Simulation summary

Q: What does r2SCAN give for F in fcc Cu at the Σ = 11 symmetric tilt boundary, GB plane (332), rotation axis [1-10] (lowest-energy site, one solute atom per 1.20 nm²)?
A: The minimum F-Cu distance from the solute is 2.12 Å, the Q_Bader(F solute) is -0.76 e and the site volume of the F solute from Voronoi tessellation is 12.7 Å3.